Simulation summary

With RPA@r2SCAN, we obtain for tetragonal Ti₃Mo₅ (space group No. 123) a formation enthalpy of -0.08 eV atom⁻¹.
With rVV10, we obtain for orthorhombic Cu₂InSn (space group No. 26) (remark: doubtful: it includes the strain energy of another functional's geometry) a formation enthalpy of 0.07 eV atom⁻¹.
With DFT (r2SCAN), we obtain for cubic V₄RhPt (space group No. 216) ((001) in-plane biaxial strain of +2.4%) a density of states within about 0.2 eV of the Fermi energy of 0.831 states/eV per atom, an E_strain of 12.45 meV per atom and a mean in-plane normal stress in the tension-positive convention of 6.130 GPa.
Calculations on orthorhombic Zr₂Co₂Li (space group No. 71) with PET-OMat-S (machine-learned potential) yield a volume of 15.7 Å³/atom.
Calculations on trigonal HfSn₂S₆ (space group No. 162) with LAK (remark: doubtful: it includes the strain energy of another functional's geometry) yield a formation enthalpy of -0.89 eV atom⁻¹.
With HSE06+D3, we obtain for C10H4O2Se4 (space group P-1) a calculated minimum direct band gap of 1.606 eV and a direction-averaged hole mass mh (harmonic mean) of 2.700 m_e.
With PET-OMat-S (machine-learned potential), we obtain for orthorhombic Sr₂Si₃ (space group No. 63) a formation enthalpy of -0.39 eV atom⁻¹.
With hybrid DFT (HSE06), we obtain for tetragonal RbCuWO₄ (space group No. 82) ((001) in-plane biaxial strain of -3%) a cell parameter a of 5.738 Å, a density of 4.863 g/cm3, a mean nearest-neighbour distance of 1.975 Å and a minimum distance from Rb to its nearest neighbors of 2.874 Å.
Calculations on orthorhombic Mg₆RhPt₅ (space group No. 65) with DFT (r2SCAN) yield a formation enthalpy of -0.87 eV atom⁻¹.
With rVV10, we obtain for tetragonal C₂₄H₂₀Si (space group No. 114) ((110) in-plane biaxial strain of -0.5%) a me* of 1.69 m_e.
With hybrid DFT (HSE06), we obtain for rhombohedral Au₆In (space group No. 148) a calculated energy band gap of 0.00 eV.
With PET-OMAD-S (machine-learned potential), we obtain for orthorhombic B₂NP (space group No. 31) a Hill-averaged shear modulus GH of 182.5 GPa, a Young's modulus E in the Hill approximation of 429.1 GPa, a Poisson's ratio (Voigt–Reuss–Hill average) of 0.176, an empirically estimated Vickers hardness of 27.55 GPa, a longitudinal sound speed in the polycrystalline material of 11.96 km s⁻¹ and a S-wave velocity of the polycrystalline material of 7.500 km s⁻¹.